TcCCl7 in Cc by r2SCAN+rVV10 -> net magnetic moment 0.0 μB per atom
K5TiVOF12 in Cm by r2SCAN -> density 2.66 g/cm³, energy above competing phases 28 meV/atom, cohesive energy 4.58 eV/atom
B20 RhSi by r2SCAN -> density 8.48 g/cm³, cohesive energy 5.86 eV/atom, states at Fermi level 0.119 per eV per atom [measured: density 8.513 g/cm³ (cubic)]
hexagonal Sc$_{2}$Hf$_{2}$Fe$_{5}$Co$_{3}$(10$\bar{1}$1) slab in P$\bar{6}$m2 by r2SCAN -> surface energy 2.4 J/m²
rhombohedral FeO(OH) in R3m by r2SCAN+U+rVV10 -> gain of the lowest order found, collinear or not, over the try's own 1.5 meV per magnetic atom, gain of a non-collinear order with the crystal held 3.3 meV per magnetic atom, angle between the nearest spins that lie on no one line 120 °, gain of a non-collinear order over the lowest collinear one 1.5 meV per magnetic atom, gain of a non-coplanar order over the lowest flat or collinear one 0.0 meV per magnetic atom, lead of the lowest order, collinear or not, over parallel spins 38 meV per magnetic atom
rhombohedral Sc$_{3}$N in R3m by r2SCAN -> largest atomic moment 0.46 μB, magnetisation 0.00 T, size of the spin polarisation at Fermi level 0.00 %, lead of parallel spins over the best other order -14 meV per magnetic atom
tetragonal InAlSe$_{2}$S in I4$_{1}$/amd by r2SCAN+rVV10 -> density 4.83 g/cm³, energy above competing phases 69 meV/atom, cohesive energy 3.83 eV/atom
orthorhombic Sc$_{2}$TiAl in Cmcm by r2SCAN (remark: the magnetic order is undecided) -> net magnetic moment 0.5 μB per atom
monoclinic ZrNb$_{2}$O$_{5}$ in C2/m by r2SCAN -> formation energy -2.8 eV per atom
AlBSF4 in P21/c by r2SCAN+rVV10 -> net magnetic moment 0.0 μB per atom
triclinic PdGa$_{2}$O$_{5}$ in P$\bar{1}$ by r2SCAN -> net magnetic moment 0.0 μB per atom
hexagonal KGd$_{4}$H$_{3}$Br$_{8}$ in P$\bar{6}$m2 by r2SCAN -> density 4.76 g/cm³, energy above competing phases 40 meV/atom, cohesive energy 3.87 eV/atom